Computed values

PBEsol run on rhombohedral Al2RuFeO6 (R3, No. 146), +2.25% biaxial strain in the (0001) plane (remark: doubtful) finished: DOS within ~0.2 eV of E_F = 0.777 states/eV per atom, spin polarization near E_F = -4.08 %, highest spin magnetic moment among all atomic sites = 3.531 μB, strain energy per atom = 10.97 meV atom⁻¹, average in-plane stress (σ_xx + σ_yy)/2 (tensile > 0) = 8.563 GPa
PBE run on VNbCN (R3m), -0.8% biaxial strain in the (0001) plane finished: DOS within ~0.2 eV of E_F = 0.436 states/eV per atom, ⟨v_F⟩ = 4.542 10⁵ m/s, strain energy per atom = 2.388 meV atom⁻¹, average in-plane stress (σ_xx + σ_yy)/2 (tensile > 0) = -4.696 GPa
rSCAN run on hexagonal CrAsBr (P-6m2, No. 187), on the lattice of MoAsBr finished: DOS within ~0.2 eV of E_F = 0.528 states/eV per atom, spin polarization near E_F = 30.07 %, highest spin magnetic moment among all atomic sites = 3.624 μB
LDA run on trigonal PtPdNi2Si2 (P3m1, No. 156) finished: DOS within ~0.2 eV of E_F = 0.400 states/eV per atom
PBE run on B2 cobalt monosilicide finished: DOS within ~0.2 eV of E_F = 0.810 states/eV per atom, ⟨v_F⟩ = 2.550 10⁵ m/s, spin polarization near E_F = -56.60 %, highest spin magnetic moment among all atomic sites = 0.630 μB, ΔE relative to P213 = 205.8 meV atom⁻¹
r2SCAN+SOC run on B2 ZnLa finished: DOS within ~0.2 eV of E_F = 1.003 states/eV per atom, ⟨v_F⟩ = 4.066 10⁵ m/s
RPBE run on SrAg5 (P6/mmm) finished: DOS within ~0.2 eV of E_F = 0.414 states/eV per atom
PBE run on rhombohedral MnRuO3 (R3c, No. 161) finished: DOS within ~0.2 eV of E_F = 0.399 states/eV per atom, spin polarization near E_F = 96.13 %, highest spin magnetic moment among all atomic sites = 3.006 μB